Simulation summary

GaSe, neutral Ga-on-Se antisite in a sheet, 36-atom cell by LDA => M_tot per cell 1 Bohr magnetons, largest local spin magnetic moment μ_spin 0.264 Bohr magnetons
TaW3S8 (Imm2), neutral W vacancy (site 1 of 2), 24-atom cell by HSE06+D3(BJ) => DOS near EF (about ±0.4 eV) 0.211 states/eV per atom
MgIn₂SiN₄ (I-42m, tetragonal) by PBEsol (remark: doubtful) => hole effective mass (harmonic mean over directions) 1.010 m_e
Nb4Pt5 (I4/mmm) by PBEsol => DOS near EF (about ±0.4 eV) 0.927 states/eV per atom
IrCoGe2 (Fm-3m), (110) surface, 8.5 Å film by optB86b-vdW+SOC (remark: doubtful: it includes the strain energy of another functional's geometry) => surface energy σ 0.85 J m⁻²
β-Nb2C (P-31m), (10-10) surface, 20.2 Å film by rev-vdW-DF2 => computed VBM–CBM gap 0.00 eV [measured: bulk NbC0.5 (alloy, orthorhombic): band gap = 0 eV (a metal, no gap)]
CsLaTe2 (R3m) by HSE06 => cell volume per atom 43.8 Å³ per atom
RaCa2Sb2 (P-3m1) by r2SCAN => unit cell dimension a 5.219 angstrom, cell length c 8.607 angstrom
Sr2AuGa4Ge3 (P-4m2), Ag substituting for Au, 1 in 4 by PBEsol => DOS near EF (about ±0.4 eV) 0.318 states/eV per atom
Ir₅Rh₄ (I4/mmm, tetragonal), (100)-oriented surface, slab thickness = 8.1 Å by HISS => computed VBM–CBM gap 0.00 eV
Ag5Al2 (I4/mmm), (110) surface, 8.7 Å film by r2SCAN (remark: doubtful) => E_vac − EF 4.33 eV
TaWMo₄Al₂ (R-3m, rhombohedral), neutral vacancy on the Al sublattice (VAl), 32-atom simulation cell by PBEsol => DOS near EF (about ±0.4 eV) 0.668 states/eV per atom
TiRu3O8 (P2/m), neutral O vacancy (site 1 of 4), 48-atom cell, from the pure elements by r2SCAN => defect formation energy 3.51 eV
TaMnPt₂ (I4/mmm, tetragonal) by PBEsol => computed VBM–CBM gap 0.00 eV
Rb2Na2ThO4 (C2/m), Pb substituting for Na, 1 in 6 by r2SCAN (remark: doubtful) => energy of substitution 1.42 eV
UMn4P2 (P42/mnm) by LDA (remark: without LO-TO splitting) => highest optical phonon frequency at Γ 448 cm-1
ordered Zr₀.₅Ti₁.₅C (P-3m1, trigonal), C-site N (NC) (next to 6 Ti), on 1 of 12 sublattice sites by LDA (remark: doubtful: it includes the strain energy of another functional's geometry) => energy of substitution -2.88 eV
SrMgLaIn (F-43m, cubic) by r2SCAN+rVV10 => cell volume per atom 32.1 Å³ per atom
Cd₂HgZn₃Te₆ (Pm, monoclinic), neutral vacancy on the Cd sublattice (VCd) (site 1 of 2), 24-site supercell, all Δμ = 0 relative to the elemental phases by r2SCAN => defect formation energy 2.61 eV
CaMgYZn (P4mm, tetragonal) by SCAN+rVV10 => computed VBM–CBM gap 0.00 eV
CoPt₃ (Pmmm, orthorhombic) by r2SCAN => formation energy from the elements -0.09 eV per atom
OsSbTe (P2₁/c, monoclinic), (010)-oriented surface, slab thickness = 9.8 Å by PBEsol => E_vac − EF 4.58 eV
BiTeSe₄ (P2/m, monoclinic), two-dimensional crystal, 1L by HSE06+D3(BJ) => E_vac − EF 5.94 eV
BaSi2-type strontium digermanide, neutral vacancy on the Sr sublattice (VSr) (11-fold site), 24-atom simulation cell, Ge-rich chemical potentials by LDA (remark: doubtful: it includes the strain energy of another functional's geometry) => defect formation energy 2.49 eV
Ga₃Al₂₀InSb₂₄ (P31m, trigonal) by r2SCAN+D3(BJ)-ATM => computed max. energy gap near EF 0.886 eV, computed electronic gap between occupied and empty levels 0.886 eV
Ta4Mn5Al (P4/mmm) by r2SCAN => unit cell dimension a 3.055 angstrom, cell length c 14.86 angstrom
cotunnite-type zirconium(IV) oxide (Pnma, orthorhombic) by rMS-RPBEl => strong-absorption onset (α = 10 μm⁻¹) 4.825 eV, reflectance R at λ = 589 nm 18.53 %, n at 589 nm 2.512, extinction coefficient k at 589 nm 0.000, n at 193 nm 3.312, extinction coefficient k at 193 nm 1.255 [measured: ZrO2 (phase not stated): refractive index = 2.19 (average index)]
TaRh₂, thin (001)-oriented layer, around 12 Å in thickness by r2SCAN => E_vac − EF 4.08 eV
ordered Sn₀.₂₅Si₀.₂₅Ge₀.₅ (P3m1, trigonal), neutral vacancy on the Ge sublattice (VGe) (next to 3 Ge and 1 Sn), 32-site supercell, all Δμ = 0 relative to the elemental phases by PBEsol (remark: doubtful) => defect formation energy 2.18 eV
Ca₂Fe₂Ge₂N (C2/m, monoclinic), (010)-oriented surface, slab thickness = 5.9 Å by r2SCAN+rVV10 => DOS near EF (about ±0.2 eV) 0.365 states/eV per atom, spin polarization P close to the Fermi level 40.48 %, largest local spin magnetic moment μ_spin 2.617 Bohr magnetons
CdZn6O7 (C2), neutral H interstitial, 28-atom cell by HSE06 => computed max. energy gap near EF 1.784 eV, computed electronic gap between occupied and empty levels 0.000 eV
Nb₃V₃GeSi₂ (P-62m, hexagonal) by r2SCAN => DOS near EF (about ±0.4 eV) 0.384 states/eV per atom, spin polarization P close to the Fermi level -10.63 %, largest local spin magnetic moment μ_spin 1.429 Bohr magnetons